According to PET-OMAD-S (machine-learned potential), RuOs<sub>3</sub>Al<sub>8</sub> (Immm) has a G<sub>VRH</sub> of 115.3 GPa, an aggregate Young's modulus Y (VRH) of 285.2 GPa, a highest Gamma-point phonon wavenumber of the calculated cell of 442.8 cm-1, an energy of mixing ΔE<sub>mix</sub> (reference states: OsAl<sub>2</sub> and RuAl<sub>2</sub>, both in space group I4/mmm) of 0.366 meV atom⁻¹, a Poisson's ratio (Voigt–Reuss–Hill average) of 0.237 and a polycrystalline longitudinal sound velocity of 6.120 km/s.